Compound	Space group	Functional	Result
Ra2CeS4	Pbam, #55	r²SCAN+rVV10 shifted to the HSE06 gap	refractive index along the a axis at 589 nm 2.46; real part of the refractive index for E ∥ b at 589 nm 2.53; c-axis refractive index at 589 nm 2.63
ZrSn(BO3)2	R-3	r²SCAN shifted to the HSE06 gap	RI at 589 nm (polarization ⊥ c) 2.09; c-axis refractive index at 589 nm 2.02